Computed values

crystal; space group; system; functional; remark; surface energy [J/m²]
Tl₅Br₄I(100); C2/m; 20.3 Å thick film; r²SCAN; -; 0.19
MgBe₂Zn₂S₅(112̄0); R3m; 7.3 Å thick film; HSE; -; 0.39
KLi2As; R-3m; (11-20) surface, 11.0 Å film; PET-OMat-S (machine-learned potential); -; 0.59
Mg₂Cd₃Se₂Te₃(100); Imm2; 8.9 Å thick film; HISS; doubtful: it includes the strain energy of another functional's geometry; 0.32
ScAu₈Ga₂(001); C2/m; 6.5 Å thick film; r²SCAN; doubtful: it includes the strain energy of another functional's geometry; 0.75
V₂Pt(001); Fmmm; 5.9 Å thick film; LDA (VWN); doubtful: it includes the strain energy of another functional's geometry; 3.60
Sr₂Pd(001); Pnma; 4.8 Å thick film; r2SCAN+SOC; doubtful: it includes the strain energy of another functional's geometry; 0.28
Au₆GeBi₂(0001); P3̄m1; 12.3 Å thick film; HSE12; doubtful: it includes the strain energy of another functional's geometry; 0.54
Cu₂AsSe₂S(010); Cmc2₁; 7.3 Å thick film; HSE; doubtful: it includes the strain energy of another functional's geometry; 0.08
LuCuZnAs₂(112̄0); P3m1; 8.1 Å thick film; WC; doubtful: it includes the strain energy of another functional's geometry; 0.90
Y₃Pt₂Si₃(010); Cmcm; 10.3 Å thick film; GGA-PBEsol; -; 1.18
Ca₄In₂O(001); I4₁/amd; 20.5 Å thick film; r²SCAN; -; 0.78
Ni₃Si₄(112̄0); R3̄m; 9.0 Å thick film; BLYP; doubtful: it includes the strain energy of another functional's geometry; 1.16
ZrTaSi; P4/nmm; (100) surface, 9.5 Å film; GGA-PBEsol; -; 2.64
BaCo₂B₂(101); I4/mmm; 13.7 Å thick film; r2SCAN+rVV10; -; 1.93
NiAl₆(101̄0); R3̄; 10.5 Å thick film; GGA-PBEsol; -; 1.13
ScMnRuSi₂(100); I4̄m2; 5.8 Å thick film; GGA-PBEsol; -; 2.33
Ti₆In₂N(111); Fm3̄m; 4.8 Å thick film; PET-OMat-S (machine-learned potential); -; 1.46
V2Pd3; Cmcm; (001) surface, 8.7 Å film; r²SCAN; -; 1.73
MgYAl₄(100); Immm; 11.2 Å thick film; r2SCAN+rVV10; -; 1.29
LiBaAlF₆(112̄0); P312; 7.7 Å thick film; r²SCAN; -; 0.67
BaPdO₃(101̄0); P6₃mc; 4.9 Å thick film; MACE-MPA-0 (machine-learned potential); -; 0.49
LaAgInGa; F-43m; (110) surface, 12.6 Å film; DFT-LDA; doubtful: it includes the strain energy of another functional's geometry; 0.94
Cu₂HgSiS₂Se₂(110); Fmm2; 8.3 Å thick film; PBEsol+D3(BJ); doubtful: it includes the strain energy of another functional's geometry; 0.94